Calculated properties

monoclinic B4InLiO10Sr2 (P2_1/c) / r²SCAN / incompressibility: 92 GPa
rhombohedral In3Se (R-3m) / r²SCAN+rVV10 / theoretical density: 6.73 g/cm^3 / energy relative to the most stable decomposition products: 50 meV per atom / E_coh per atom: 2.94 eV atom⁻¹ / density of states at the Fermi energy: 0.35 per eV per atom
orthorhombic Ir4Li2NiOs (Pmm2) / r²SCAN / enthalpy of formation: -0.1 eV atom⁻¹
tetragonal ordered Ga0.25Al0.75As (I-42m) / HSE / theoretical band-gap energy: 2.1 eV; vs expt.: Ga0.25Al0.75As (alloy, F-43m): band gap 2.0 eV (300 K, indirect, Schottky barrier photoresponse)
tetragonal AlFeNbRu (P4/nmm), (111) face, spin-paired calculation / r²SCAN / specific surface energy: 3.2 J m-2
orthorhombic B2Be2O7Th (Pmn2_1) / r²SCAN, static, by perturbation theory / maximum static SHG coefficient for parallel polarizations: 2.40 pm/V / powder average of the second-order non-linear coefficient d at zero frequency: 1.70 pm/V
Sr3InAs3 (Pnma) / r²SCAN+rVV10 / lightest principal electron mass: 0.14 mₑ / m*_e along the heaviest axis: 2.65 mₑ / m*_DOS,e: 0.61 mₑ / energy of the next band above the CBM at the same k-point, relative to the CBM: 0.03 eV / minimum energy separation to the next conduction band for states near the CBM: 0.00 eV / abs(E_c↑ − E_c↓): 0.00 eV
Mg2HgS3 (Fdd2) / derived from AMSET without the carriers' screening of phonons (r²SCAN's bands fitted to HSE06's, with spin-orbit coupling), and from the phonons' Boltzmann equation (r²SCAN) / dimensionless figure of merit at 900 K, optimized over hole concentration, with the phonon thermal conductivity scaled from 300 K: 0.61
Ca2Ir3In (R-3m) / r²SCAN (remark: the magnetic order is undecided) / maximum on-site magnetic moment: 0.25 μB / magnetization: 0.07 T / absolute value of the spin polarization at E_F: 15 % / energy by which FM order is favored over the best competing order: 2 meV per magnetic atom
tetragonal Ni13O16Zn3 (P4/mmm) / r²SCAN+U / magnetic moment per atom: 0.0 μB per atom
Mn3Ta2O8 (I41/a), (211) surface / r²SCAN (remark: perhaps lowered by a distortion) / specific surface energy: 1.0 J m-2
hexagonal CeS6Ta3 (P6_322), temperature: 300, mass of: S, mass: 79.0 / Boltzmann equation in r²SCAN, with S's mass set to 79 (remark: without scattering by spins) / directionally averaged κ_L at 300 K from the r2SCAN phonon BTE with one element's mass altered: 6.85 W/m·K / largest eigenvalue of κ_lat (r2SCAN, phonon BTE, T = 300 K, one element's mass altered): 8.71 W/m·K / lattice thermal conductivity along the least conductive direction at 300 K (BTE, r2SCAN, one element's atomic mass modified): 3.13 W/m·K / κ_L,max/κ_L,min at 300 K (r²SCAN, BTE, mass of one element modified): 2.79 / κ_lat (avg., isotopically pure, 300 K, r2SCAN-BTE, mass of one element modified): 6.93 W/m·K / κ_L along a at 300 K (BTE, r2SCAN, one element's mass modified): 8.71 W/m·K